First-principles data

Ce(001) on C-ended Ti3AlC(001) (antiperovskite structure) by r2SCAN+rVV10 => work of separation 2.50 J m-2, work of adhesion (capped at twice the metal surface energy) 2.50 J m-2, equilibrium contact angle 45 deg, interfacial separation 2.23 Å
cubic yttrium monoselenide (100)/orthorhombic Sr2Sn(001) interface by r2SCAN+rVV10 (remark: this method failed a lab check: work of separation) => work of separation 0.78 J m-2
bismuth(0001) deposited on germanium dioxide (100) (rutile structure) by r2SCAN+rVV10 (remark: this method failed a lab check: a work of adhesion's change between two substrates) => work of separation 0.38 J m-2, work of adhesion (capped at twice the metal surface energy) 0.38 J m-2, equilibrium contact angle 78 deg
rhombohedral molybdenum diboride (10-14)/hexagonal zinc sulfide (10-10) [4H polytype] interface by r2SCAN+rVV10 (remark: this method failed a lab check: work of separation) => work of separation 1.15 J m-2
A15 Nb3Te(100)/cubic hafnium nitride (100) interface by r2SCAN+rVV10 => work of separation 2.73 J m-2, shortest interatomic distance across the interface 2.20 Å, Φ(Nb3Te) − Φ(HfN) 1.49 eV
tetragonal CsAgO(110)/orthorhombic MgTe2O5(010) interface by r2SCAN+rVV10 => work of separation 0.61 J m-2, shortest interatomic distance across the interface 2.00 Å, interface dipole (ID) -2.65 eV
orthorhombic SrGd2O4(001)/tetragonal tin dioxide (110) interface by r2SCAN+rVV10 => work of separation 1.15 J m-2, shortest interatomic distance across the interface 2.04 Å, interface dipole (ID) -0.62 eV
tetragonal yttrium disilicide (103)/pyroxene-type BiGaO3(001) interface by r2SCAN+rVV10 (remark: this method failed a lab check: work of separation) => work of separation 1.01 J m-2
cubic MgAg(100)/cubic indium arsenide (110) interface by r2SCAN+rVV10 (remark: this method failed a lab check: work of separation) => work of separation 1.16 J m-2
tetragonal barium triselenide (101)/monoclinic bismuth oxide (10-1) interface by r2SCAN+rVV10 => work of separation 0.68 J m-2, shortest interatomic distance across the interface 2.66 Å, interface dipole (ID) 0.37 eV
orthorhombic barium titanate (010)/cubic zirconium oxysulfide (110) interface by r2SCAN+rVV10 => work of separation 1.56 J m-2, shortest interatomic distance across the interface 2.08 Å, interface dipole (ID) -1.96 eV
tetragonal Ir3Si(101)/cubic Sc3InN(111) interface by r2SCAN+rVV10 => work of separation 4.84 J m-2, shortest interatomic distance across the interface 2.49 Å, Φ(Ir3Si) − Φ(Sc3InN) 1.09 eV
Pnna GeAsSe(001) on Fm-3m PrN(100) by r2SCAN+rVV10 => work of separation 0.60 J m-2, shortest interatomic distance across the interface 3.21 Å, interface dipole (ID) 0.95 eV
orthorhombic strontium hafnate (010)/trigonal tellurium(10-10) interface by r2SCAN+rVV10 => work of separation 0.47 J m-2, shortest interatomic distance across the interface 2.30 Å, interface dipole (ID) -0.38 eV
P4/mmm BaNb4O6(001) on I4/mmm Pt2Si(100) by r2SCAN+rVV10 => work of separation 1.28 J m-2, shortest interatomic distance across the interface 2.65 Å, Φ(BaNb4O6) − Φ(Pt2Si) -2.17 eV
platinum(111) deposited on titanium dioxide (110) (brookite structure) by r2SCAN+rVV10 (remark: this method failed a lab check: a work of adhesion's change between two substrates) => work of separation 0.82 J m-2, work of adhesion (capped at twice the metal surface energy) 0.82 J m-2, equilibrium contact angle 128 deg